Computed values

PBEsol run on B1 Mo1 Ta1, (001) film, ~8 Å thick, indexed on the ordered crystal's axes finished: WF = 4.0 eV
r²SCAN run on B6 Sc2 Ti1 (101̄0) surface in P6/mmm, 13.9 Å thick film finished: WF = 3.6 eV
BEEF-vdW run on Pb1 Te2 (100) surface in Pnnm, 9.2 Å thick film finished: WF = 4.5 eV
BEEF-vdW run on Fr2WBr6, (111) film, about 12 Å thick (on the ordered crystal's own axes), with I for the outermost Br finished: WF = 4.3 eV